Formula & Space group & Case & Method & Remark & Result \\
\hline
orthorhombic CuHfScSe$_4$ & Imma, orthorhombic & antisite copper on the scandium sublattice, in the growth that favours it most & r2SCAN with HSE06 band edges & further charges may be stable & defect formation energy of the -1 charge state for E$_F$ at the valence band edge 1.31 eV; defect formation energy of the -2 charge state for E$_F$ at the valence band edge 1.85 eV \\
rhombohedral BCoO$_3$ & R$\bar{3}$c, rhombohedral & oxygen-site nitrogen & r2SCAN with HSE06 band edges & - & zero-phonon energy for hole capture at a centre of charge -1 2.76 eV; relaxation energy E$_{rel}$ (hole capture, initial charge -1) 0.24 eV; avg. phonon energy (h⁺ capture at q = -1) 122 meV; lower-bound Huang-Rhys factor for capture of a hole by the defect with charge -1 1.9; classical hole capture barrier (q = -1) 6.74 eV; PL peak position for radiative hole capture by the -1 charge state 2.53 eV \\
trigonal Cd$_4$HgSe$_5$ & P3m1, trigonal & selenium-site vacancy, site 1b at 1/3 2/3 0.17, in the growth that favours it most & r2SCAN+rVV10 with HSE06 band edges & further charges may be stable & formation energy (E$_F$ = E$_g$/2) 0.99 eV \\
SrZnPdF6 & P312 & (11-20) surface, ending in F over F and F & r²SCAN & - & F surface-atom displacement along the outward normal, referenced to the slab center -0.12 Å \\
Nb$_7$Ni$_6$ μ phase & - & neutral niobium-site vacancy, site 6c at 0 0 0.35, Nb-rich & r²SCAN & - & energy of formation 2.2 eV \\
C15 LaNi$_2$(111) surface & Fd$\bar{3}$m, cubic & top layer a half layer of La, then 3 Ni & r²SCAN & - & WF 2.3 eV \\
orthorhombic BaHIO & Pnma, orthorhombic & antisite iodine on the oxygen sublattice & r2SCAN+rVV10 with HSE06 band edges & - & number of unpaired electrons in the +1 charge state 0.00; number of unpaired electrons in the 0 charge state 1; number of unpaired electrons in the -1 charge state 0.00 \\
monoclinic Al$_2$Ge$_4$Sr$_3$(20$\bar{1}$) surface & C2/m, monoclinic & top layer Ge, then Al & r²SCAN & - & WF 3.9 eV \\
trigonal BaCa$_2$Te$_3$(10$\bar{1}$1) surface & P$\bar{3}$m1, trigonal & top layer a half layer of Ba, then Te, from the bulk band edges & HSE & - & conduction band minimum below the vacuum level 2.2 eV \\
cubic BSc$_3$Sn(111) surface & Pm$\bar{3}$m, cubic & top layer Sc$_3$Sn, then B & r²SCAN & - & WF 3.4 eV \\
monoclinic HfO$_2$ & P2$_1$/c, monoclinic & lanthanum–lanthanum complex (La$_{\mathrm{Hf}}$–La$_{\mathrm{Hf}}$) & r²SCAN & - & metastable ε(-/2-) − E$_v$ 0.34 eV \\
triclinic O$_{18}$Ru$_7$Sr$_2$ & P$\bar{1}$, triclinic & - & r²SCAN & - & E$_{form}$ -1.5 eV/atom \\
monoclinic Ge$_2$SSe & P2$_1$/m, monoclinic & selenium-site nitrogen, in the growth that favours it most & r2SCAN+rVV10 with HSE06 band edges & - & formation energy (E$_F$ = E$_g$/2) 1.61 eV \\
orthorhombic C$_3$Ti$_3$V(010) surface & Cmcm, orthorhombic & top layer Ti, then Ti$_2$C$_3$ & r²SCAN & - & WF 4.1 eV \\
triclinic Ge$_4$S$_3$Se & P$\bar{1}$, triclinic & antisite selenium on the germanium sublattice, site 2i at 0.24 0.86 0.37 & r2SCAN+rVV10 with HSE06 band edges & further charges may be stable & ε(0/2-) − E$_v$ 0.78 eV; E$_c$ − ε(0/2-) 0.85 eV \\
TaSeS & R3m & - & r2SCAN+rVV10 & - & magnetic polarization J 0.13 T; DOS spin polarization at E$_F$ -48 % \\
Ba2AgSi3 & Fddd & Al on Si's site, site 32h at 0.11 0.3 0.88 & r2SCAN with HSE06 band edges & - & ε(0/-) − E$_v$ 0.01 eV; E$_c$ − ε(0/-) 0.16 eV \\
α-Al$_2$O$_3$ & R$\bar{3}$c, rhombohedral & carbon–oxygen complex (C$_{\mathrm{Al}}$–O$_{\mathrm{i}}$) & r²SCAN & - & binding energy E$_b$ for C$_{\mathrm{Al}}^{•}$ + O$_{\mathrm{i}}^{•}$ -> (C$_{\mathrm{Al}}$–O$_{\mathrm{i}}$)$^{••}$ (positive = bound) 1.24 eV; binding energy E$_b$ for C$_{\mathrm{Al}}^{•}$ + O$_{\mathrm{i}}^{×}$ -> (C$_{\mathrm{Al}}$–O$_{\mathrm{i}}$)$^{•}$ (positive = bound) 0.93 eV; binding energy E$_b$ for C$_{\mathrm{Al}}^{•}$ + O$_{\mathrm{i}}$′′ -> (C$_{\mathrm{Al}}$–O$_{\mathrm{i}}$)′ (positive = bound) 3.62 eV; binding energy E$_b$ for C$_{\mathrm{Al}}$′ + O$_{\mathrm{i}}$′′ -> (C$_{\mathrm{Al}}$–O$_{\mathrm{i}}$)′′′ (positive = bound) 2.46 eV \\
rutile-type F$_2$Pd(102) surface & - & top layer F, then Pd & r²SCAN & - & position of filled surface states above the valence band edge 0.12 eV; depth of empty surface states below the conduction band minimum 0.85 eV; direction-averaged surface stress (tensile positive) 0.7 N/m \\
tetragonal CdMgTe$_4$Zn$_2$ & I$\bar{4}$2m, tetragonal & magnesium-site cobalt, in the growth that favours it most & r2SCAN+rVV10 with HSE06 band edges & further charges may be stable & defect formation energy of the +2 charge state for E$_F$ at the valence band edge 1.23 eV; defect formation energy of the +1 charge state for E$_F$ at the valence band edge 0.49 eV; defect formation energy of the 0 charge state for E$_F$ at the valence band edge 0.36 eV; defect formation energy of the -1 charge state for E$_F$ at the valence band edge 1.98 eV; defect formation energy of the -2 charge state for E$_F$ at the valence band edge 5.13 eV \\
hexagonal AlAuSc(10$\bar{1}$0) surface & P$\bar{6}$2c, hexagonal & top layer Sc, then Sc and 2 Au & r²SCAN & - & WF 3.7 eV \\
Cu2HfTe2S & C2/m & Cu vacancy, site 4i at 0.29 0 0.58, in the growth that favours it most & r2SCAN with HSE06 band edges & - & formation energy (E$_F$ = E$_g$/2) 0.05 eV \\
orthorhombic CaNi$_2$O$_5$(011) surface & Pmmn, orthorhombic & top layer O, then O (out of NiO) and Ca, from the bulk band edges & HSE & - & conduction band minimum below the vacuum level 4.8 eV \\
orthorhombic IrSi$_2$Y(001) surface & Immm, orthorhombic & top layer YSi$_2$, then 2 Ir & r²SCAN & - & direction-averaged surface stress (tensile positive) 3.0 N/m \\